Computed values

With DFT-r2SCAN, we obtain for GaAs (F-43m) with Si on 3.7% of the Ga sites (8.1×10²⁰ cm⁻³) (periodic array of neutral dopants, at the undoped r2SCAN lattice, no spin-orbit coupling) (remark: the same calculation in HSE06 missed its lab check) a shift of the absorption onset to higher energy on filling the rigid bands of the undoped host with as many electrons of 0.826 eV, an electron optical mass (pristine host, rigid-band model, same carrier concentration) of 0.204 mₑ and an unscreened plasmon energy of the undoped host at matched electron density in the rigid-band approximation (RBA) of 2.34 eV.
With DFT-HSE06, we obtain for oxygen vacancy point defect in non-crystalline InGaZnO4 (mean over 3 sites with 1 In + 2 Ga + 1 Zn around the O site, Fermi level at the conduction band minimum, against ½O2) (remark: a learned potential made the glass; not checked against measurements) a defect formation energy, q = +2 of 3.41 eV.